Computed values

ordered In0.4Ga0.4Al0.2As (No. 119), +1.6% biaxial strain parallel to (001), zero out-of-plane strain
functional: r²SCAN
calculated Eg (direct): 0.566 eV

ordered InP0.8As0.2 (No. 44)
functional: HSEsol
calculated energy band gap: 1.04 eV

In2SnS (indium tin sulfide) (No. 122), +1.5% biaxial strain parallel to (001), zero out-of-plane strain
functional: PBEsol
remark: without LO-TO splitting
top zone-centre optical mode: 214 1/cm

Mg3HgS2Se2 (R3m)
functional: GW (G₀W₀@HSE06)
calculated energy band gap: 2.60 eV